We ran r²SCAN+rVV10 on the reaction Si-Si + NH3 → Si-NH2 + H-Si of one molecule with one Si-Si bond in a-SiOₓ (x = 1.75, Si40O70 model) (for a typical Si–Si bond of 2.32 Å, with 3 O and 1 Si neighbors on the attacked atom and 2 O and 2 Si on the leaving atom, whose other bonds make angles of 106°, 106° and 117° with this bond) (remark: the glass is a bond-switching model; the search may have missed a lower form) and found that its ZPE of the transition state minus that of the free gas and the empty glass is 0.06 eV.
We ran PBEsol on a single Co adatom on Cu(111) with Ag in a quarter of its top layer (remark: the same calculation in r2SCAN+rVV10 missed its lab check on metal adatoms; the added element's arrangement is assumed) and found that its energy of adsorption from the free atom (negative for stable adsorption) is -3.480 eV.
When Si-Ge bond oxidation in an aqueous medium with H2O2 as the oxidizing agent (SiGe represented by a Si(GeH3)(OH)2-GeH3 cluster) (no further explicit waters, etchant at 1 mol/L, one-step oxidation) is calculated with ωB97M-V/SMD//B3LYP-D4 (remark: this method missed its lab check; ωB97M-V's barriers for Ge and SiGe are far above those from measured etch rates), the gas-phase electronic energy term in the Gibbs free energy barrier ΔG‡ at 25 °C is 86.4 kJ mol⁻¹, the solvation part of ΔG_act (continuum model, T = 25 °C) is 2.9 kJ mol⁻¹, the vibrational zero-point term in the activation Gibbs energy at T = 25 °C is 1.5 kJ mol⁻¹, the thermal correction to ΔH‡ at 25 °C (ZPE not included) is -0.2 kJ mol⁻¹ and the contribution of the entropy of activation to ΔG‡ at 25 °C (−TΔS‡) is 42.3 kJ mol⁻¹.
When an O atom (bonded to 2 In and 1 Ga; 2.59 Å from the defect) at interstitial H (charge -1; as H on metal; nearest metals In at 1.8 Å, In at 2.2 Å, Ga at 3.0 Å, Zn at 3.6 Å and In at 3.7 Å) in amorphous mixed oxide of indium, gallium and zinc in the atomic proportions 3:2:1 is calculated with HSE06 on r²SCAN geometries (remark: such values missed their lab check; a learned potential made the glass; usually not the lowest form at this charge; includes a lasting rearrangement of the glass), the ¹⁷O NMR quadrupolar coupling parameter C_Q is 6.04 MHz.
We ran RPBE on Al_6 on TiN(111):F, with F in all sites of the next N layer (most stable cluster geometry obtained, surface reaction not included) (remark: the same calculation in r2SCAN+rVV10 missed its lab check; the intact adatom is only metastable; rests on an intact structure that is metastable against reacting with the surface; a cluster changed between flat and heaped in this method; an idealized termination) and found that its cluster binding energy per atom vs. separated adatoms on the surface (positive = bound) is 0.87 eV.
We ran HSE06 (partly with r²SCAN force constants) + T-matrix on a vanadium-for-aluminum substitution in sapphire (Al2O3) (defect charge of +2) (remark: not checked against measurements; the defect's scattering is probably a little low; a charged defect's resonance can depend on the cell's size) and found that its first (lowest) phonon-scattering resonance frequency, from phase shifts, whether sharp or broad is 6.0 THz.
When gaseous Rh(MeCp)(cod) (name: (1,5-cyclooctadiene)(methylcyclopentadienyl)rhodium) is calculated with binary-encounter-Bethe (BEB) theory on G0W0 levels//ωB97X-D3(BJ) (remark: not checked against measurements), the rate coefficient for ionization by electron impact (Maxwell–Boltzmann distribution, k_BT_e = 2 eV) is 2.6e-15 m³/s, the rate coefficient for ionization by electron impact (Maxwell–Boltzmann distribution, k_BT_e = 3 eV) is 1.5e-14 m³/s, the rate coefficient for ionization by electron impact (Maxwell–Boltzmann distribution, k_BT_e = 5 eV) is 7.8e-14 m³/s and the rate coefficient for ionization by electron impact (Maxwell–Boltzmann distribution, k_BT_e = 10 eV) is 3.5e-13 m³/s.
When the reaction Al(C2H5)3F* → Al(C2H5)2F* + C2H5* on Al/Ru-terminated RuAl(110) is calculated with RPBE//rev-vdW-DF2 (remark: this method puts whole depositions too far uphill; a bond is so stretched that an adsorbate may be little more than its pieces), the ΔrE for separately adsorbed species is -0.77 eV.
We ran RPBE on r²SCAN+rVV10 geometries on single Hf atom on freestanding 1T-TiS2 monolayer with two S vacancies at nearest sites on opposite faces (remark: not checked against measurements; the empty opening is metastable; at its deepest site the atom has taken the place of one Ti, which it pushed off; a lower state that displaces an atom of the sheet isn't counted) and found that its out-of-plane migration barrier through the layer, starting at the deepest site is 1.39 eV.
We ran LDA on rock-salt MgO with 2 Nb in place of Mg and 6 Li in place of Mg in a 16 f.u. cell (lowest arrangement found, stress-free, space group Fmmm, pseudocubic axes a ≤ b ≤ c) (remark: the same calculation in PBEsol on the r2SCAN+rVV10 structure missed its lab check) and found that its aa component of the electronic dielectric tensor is 3.69, its ε∞ (E ∥ b) is 3.64 and its ε^∞_cc is 3.64.
We ran ωB97X-D3(BJ) on gas-phase ligand exchange between MoH(O)2Cl and AlH3 to form MoH2(O)2 and AlH2Cl and found that its length of the first reactant's molybdenum–chlorine bond undergoing reaction is 2.24 angstrom, its Mayer bond order of the reacting Mo-Cl bond in the first reactant is 1.00, its q_Hirshfeld(Mo) in the first reactant is 0.86 e, its d(Al–H) of the reacting bond in the second reactant is 1.59 angstrom, its Mayer bond index for the Al-H bond that reacts in the second reactant is 0.95 and its Hirshfeld charge of the aluminum atom in the second reactant is 0.49 e.
When Ca on Zr's site next to Si on Zr's site in monoclinic ZrO2 (P21/c) (charge -2, C1 symmetry, atom: the defect's Si, with 4 O as neighbours) is calculated with r²SCAN, the Einstein frequency along the stiffest axis (all other atoms fixed) is 641 1/cm, the second-highest vibrational wavenumber from the single-atom partial Hessian (all other atoms frozen) is 614 1/cm and the lowest principal Einstein frequency of the atom with the rest of the lattice held fixed is 554 1/cm.
We ran HSE06 ΔSCF on r²SCAN+rVV10 geometries on a surface N atom (bonded to 3 Si; 2.0 Å below the adsorbate-free surface's top heavy atom) beside reacted ZrCl4 (split into Cl2Zr (on N and Si) and 2 × Cl (on Si)) on bare (10-10) face of beta-Si3N4 (adsorption density 0.76 nm⁻²) (remark: its lab check passed, but had no case like this; other products may be lower) and found that its N 1s binding energy (referenced to the vacuum level of the adsorbate-free surface, calibrated to one measured line) is 403.78 eV and its N 1s binding energy shift relative to the substrate peak is 0.19 eV.
We ran rev-vdW-DF2 on the reaction Ru(Me-amd)2(CO)2* → Ru(Me-amd)(CO)2* + Me-amd* on Ru(0001) precovered with 5.0 CH3 per nm² (1.59 nm² cell, Me-amd: N,N'-dimethylacetamidinate) (remark: DFT didn't follow the whole path) and found that its Ru–N distance in the transition state, breaking bond is 2.61 angstrom, its magnitude of the imaginary frequency at the transition state in the rigid-slab approximation is 65 1/cm, its net atomic Bader charges summed over the adsorbate in the transition state is -1.38 e and its ZPE difference between transition state and initial state is -0.01 eV.
When an extra Ca atom in borosilicate glass with four B to 15 Si (charge: +2, configurational average over supercells) is calculated with r²SCAN (remark: the glass is a bond-switching model), the Bader charge on the calcium (Ca) atom at the migration transition state is 1.74 e, the total magnetization at the diffusion saddle point is 0.0 μ_B, the distance between Ca and the closest neighboring atom in the activated state of migration is 2.33 angstrom and the host strain energy at the saddle point of the hop is 1.68 eV.
We ran rev-vdW-DF2 on the reaction of gaseous TiF4 with 8 SiH2I2(g) to give solid TiSi2, 4 SiI4(g), 2 SiF2(g) and 8 H2(g) (remark: this method missed its lab check, putting depositions too far uphill) and found that its ΔEel for the reaction is 1.45 eV, its Gibbs reaction energy at 200 °C, all gases at 1 bar each is -0.94 eV, its Gibbs reaction energy at 300 °C, all gases at 1 bar each is -1.37 eV and its Gibbs reaction energy at 400 °C, all gases at 1 bar each is -1.82 eV.
When the SiO2/4H-SiC(11-20) interface with one nearby Si atom replaced by C (mixed C/O coordination (1 C, 3 O), 0.6 Å inside a-SiO2 from interface 2) is calculated with HSE06 (remark: one site in one model; this method missed its lab check), the U_eff (q = +1) is -0.33 eV.
We ran PBEsol on diffusion of the O vacancy along the (-101) twin boundary in monoclinic HfO2 (charge 0) (remark: the same calculation in r2SCAN missed its lab check) and found that its diffusion barrier along [-10-1] is 1.48 eV.
When an ordered monolayer of the carboxylic acid C11H5F17O2 (R-COOH → RCOO* + ½ H2, R = 1H,1H,2H,2H-perfluorodecyl) on unmodified cobalt (0001) (coverage 2.72 molecules nm⁻², 1 per surface cell) is calculated with BEEF-vdW on rev-vdW-DF2 geometries (remark: not checked against measurements), the per-molecule reaction energy ΔEr (from the uncoated surface and gaseous reactant, ΔEr < 0 favorable) is -1.50 eV and the substrate workfunction (WF) before SAM deposition is 5.14 eV.
When V_Si near the Si2N2O/Si(001) interface (Si side of interface 1, 5.2 Å in, site bound to 4 Si) is calculated with TASK (remark: one site in one model; a nearby site is lower; a lower state of another sort isn't counted; the same calculation in HSE06 missed its lab check), the U_eff (q = +1) is -0.03 eV, the U_eff (q = 0) is 1.36 eV and the U_eff (q = -1) is 0.12 eV.
When a nearest-neighbor F_O–N_O pair in cubic Y2O3 (Ia-3) (charge +1, spin 1/2, about C1 symmetry, nucleus: Y with 4 O at 2.16 to 2.30 Å, 1 N at 2.31 Å and 1 F at 2.53 Å, 2.31 Å from the atom with the most spin) is calculated with DD-PBE0 on HSE06 geometries (remark: the isotropic part lacks core polarization), the ⁸⁹Y Fermi contact coupling a_iso is 8.56 MHz and the anisotropic ⁸⁹Y hyperfine parameter b (A∥ = a + 2b) is -0.21 MHz.
When a nearest-neighbor Be_Al–Si_Al pair in wurtzite AlN (most stable configuration of each charge state) is calculated with HSE06 (remark: not checked against measurements), the lowest principal value of the force dipole tensor at defect charge q = +1, Fermi level at the top of the valence band (positive when it dilates the crystal) is -11.7 eV, the P2 (principal elastic dipole components ordered P1 ≤ P2 ≤ P3, positive = expansive), q = +1, EF = E_VBM is -11.7 eV and the highest elastic dipole principal value for the defect with charge +1, Fermi level at the top of the valence band (expansion positive) is 2.0 eV.
When a surface Ga atom (bonded to 3 O, and to C of the adsorbate; 0.1 Å above the adsorbate-free surface's top heavy atom) beside reacted GaEt3 (split into C4H10Ga (on O) and C2H5 (on Ga)) on bare (010) face of beta-Ga2O3 (adsorption density 0.73 nm⁻²) is calculated with PBEsol ΔSCF on r²SCAN+rVV10 geometries (remark: its lab check passed, but had no case like this; the surface is metastable, as it has a lower form; its calibration, in a metal, may not carry over; other products may be lower), the Ga 2p3/2 binding energy (referenced to the vacuum level of the adsorbate-free surface, calibrated to one measured line) is 1122.50 eV.
When the band of the antisymmetric C-H stretch of CH3 bonded to C (4 modes per cell) at the reacting site after the step ZnEt2 → ZnEt* + Et* on Ir(111) (clean) (in-plane cell area of 1.0 nm²) is calculated with rev-vdW-DF2 (remark: such values missed their lab check in r2SCAN+rVV10; the product may have lower forms), the intensity-weighted band center in the harmonic approximation is 2951 1/cm.